(0001) face of ruthenium with 25% of its hcp hollows filled by oxygen in a 2×2 superstructure, C atom (bonded to H, O and C, and to Ru of the surface) of intact adsorbed benzaldehyde, surface coverage 0.99 nm⁻²
functional: r²SCAN ΔSCF on r²SCAN+rVV10 geometries
remark: its lab check passed, but had no case like this; a bond of the surface opens
BE(C 1s) relative to the Fermi edge with single-line experimental calibration: 285.17 eV

amorphous TiO$_{2}$ surface with an OH density of 4.1 nm⁻², reaction O-H* + HfCl4 → O-HfCl3* + HCl, in-plane cell area 1.46 nm²
functional: rev-vdW-DF2//r²SCAN+rVV10
remark: not checked against measurements; one patch of a glass that a learned potential made
ΔE$_{rxn}$ (separated reactants → adsorbed products): -1.36 eV
reaction energy to the fully separated products, referenced to the separated reactants: -0.93 eV
product desorption energy: 0.43 eV